Simulation summary

* V$_{2}$Fe$_{3}$Al(110) surface (P4/mmm), d$_{slab}$ = 8.0 Å: PET-OMat-S (machine-learned potential) E$_{surf}$ 2.4 J/m^2
* PdZn$_{3}$(111) surface (Pm$\bar{3}$m), d$_{slab}$ = 6.6 Å: OFR2 E$_{surf}$ 1.0 J/m^2
* ScCoBN(100) surface (P4/nmm), d$_{slab}$ = 8.2 Å: DFT-LDA (remark: doubtful: it includes the strain energy of another functional's geometry) E$_{surf}$ 2.8 J/m^2
* Pb5Se2Te3 (Immm), (100) surface, 4.4 Å film: GGA-PBEsol (remark: doubtful: the cells may differ in a second way, such as a distortion that only some of them made, so their differences needn't come from the stated change) E$_{surf}$ 0.3 J/m^2
* AuCu$_{3}$(110) surface (Pmmm), d$_{slab}$ = 8.6 Å: r2SCAN+rVV10+SOC (remark: doubtful: it includes the strain energy of another functional's geometry) E$_{surf}$ 1.6 J/m^2
* LuYO$_{4}$(010) surface (Cm), d$_{slab}$ = 9.1 Å: MACE-MPA-0 (machine-learned potential) E$_{surf}$ 1.3 J/m^2
* Ta$_{5}$W$_{4}$(110) surface (I4/mmm), d$_{slab}$ = 13.7 Å: EAM (force field) E$_{surf}$ 2.2 J/m^2
* FePt$_{2}$Ni$_{6}$(100) surface (C2/m), d$_{slab}$ = 7.7 Å: optPBE-vdW (remark: doubtful: it includes the strain energy of another functional's geometry) E$_{surf}$ 2.2 J/m^2
* Cu$_{2}$ZrS$_{3}$(100) surface (C2/m), d$_{slab}$ = 9.1 Å: GGA-PBEsol E$_{surf}$ 0.4 J/m^2
* orthorhombic perovskite calcium iridate(001) surface, d$_{slab}$ = 5.3 Å: SevenNet-l3i5 (machine-learned potential) E$_{surf}$ 1.1 J/m^2
* TiAuAl(110) surface (I4mm), d$_{slab}$ = 4.1 Å: rVV10+SOC (remark: doubtful: it includes the strain energy of another functional's geometry) E$_{surf}$ 1.5 J/m^2
* KCuFCl$_{2}$(100) surface (I4/mcm), d$_{slab}$ = 7.0 Å: HSE (remark: doubtful: it includes the strain energy of another functional's geometry) E$_{surf}$ 0.1 J/m^2
* KSmS2 (R-3m), (11-20) surface, 4.1 Å film: PBEsol+SOC E$_{surf}$ 0.6 J/m^2
* CaNi$_{2}$Cu$_{4}$(101) surface (I4/mmm), d$_{slab}$ = 11.3 Å: MACE-MPA-0 (machine-learned potential) E$_{surf}$ 1.4 J/m^2
* MgAg2SiS4 (I-42m), (100) surface, 13.7 Å film: DFT-LDA (remark: doubtful: it includes the strain energy of another functional's geometry) E$_{surf}$ 1.0 J/m^2
* CuTeSe (P213), (001) surface, 9.4 Å film: DFT-LDA (remark: doubtful: it includes the strain energy of another functional's geometry) E$_{surf}$ 0.5 J/m^2
* Ta4AlGe (I422), (100) surface, 12.5 Å film: r²SCAN E$_{surf}$ 2.8 J/m^2
* Rb$_{2}$NaRhBr$_{6}$(11$\bar{2}$0) surface (P$\bar{3}$m1), d$_{slab}$ = 11.0 Å: GGA-PBEsol E$_{surf}$ 0.1 J/m^2
* HfO$_{2}$ (hafnium oxide) (Pmn2$_{1}$), (100) facet, d$_{slab}$ = 8.5 Å: MACE-MPA-0 (machine-learned potential) E$_{surf}$ 1.7 J/m^2
* ZrRu$_{2}$Si$_{2}$(100) surface (I4/mmm), d$_{slab}$ = 4.1 Å: r2SCAN+SOC E$_{surf}$ 2.4 J/m^2
* NbW2Mo (Immm), (010) surface, 4.5 Å film: r2SCAN+SOC E$_{surf}$ 3.1 J/m^2
* Au$_{2}$Ag$_{7}$(10$\bar{1}$0) surface (P$\bar{6}$2m), d$_{slab}$ = 13.7 Å: r2SCAN+SOC (remark: doubtful: it includes the strain energy of another functional's geometry) E$_{surf}$ 0.9 J/m^2
* Sr$_{2}$Sn$_{2}$Bi(110) surface (Cmmm), d$_{slab}$ = 4.4 Å: vdW-DF (remark: doubtful: it includes the strain energy of another functional's geometry) E$_{surf}$ 0.6 J/m^2
* TiWNi$_{2}$Si$_{2}$(010) surface (P2$_{1}$/m), d$_{slab}$ = 9.0 Å: HISS (remark: doubtful: it includes the strain energy of another functional's geometry) E$_{surf}$ 2.9 J/m^2
* CuZrF6 (C2/m), (001) surface, 8.3 Å film: r²SCAN E$_{surf}$ 0.2 J/m^2
* Au4Ag (C2/m), (110) surface, 6.9 Å film: HSE (remark: doubtful: it includes the strain energy of another functional's geometry) E$_{surf}$ 1.1 J/m^2
* CaGa4 (I4/mmm), (100) surface, 8.6 Å film: BEEF-vdW (remark: doubtful: it includes the strain energy of another functional's geometry) E$_{surf}$ 0.5 J/m^2
* Ba$_{5}$Bi$_{2}$O$_{2}$(001) surface (C2/m), d$_{slab}$ = 15.5 Å: HSE12 (remark: doubtful: it includes the strain energy of another functional's geometry) E$_{surf}$ 0.4 J/m^2
* BaCuAs (P213), (001) surface, 13.2 Å film: DFT-LDA (remark: doubtful: it includes the strain energy of another functional's geometry) E$_{surf}$ 0.8 J/m^2
* SnPtS2Te2 (Imm2), (010) surface, 7.8 Å film: PET-OMat-S (machine-learned potential) E$_{surf}$ 0.2 J/m^2
* TiPtNiZn(100) surface (I$\bar{4}$m2), d$_{slab}$ = 3.8 Å: HSE (remark: doubtful: it includes the strain energy of another functional's geometry) E$_{surf}$ 2.0 J/m^2
* CoPS (cobalt phosphosulfide) (Pca2$_{1}$), (100) facet, d$_{slab}$ = 5.3 Å: HSE (remark: doubtful: it includes the strain energy of another functional's geometry) E$_{surf}$ 1.5 J/m^2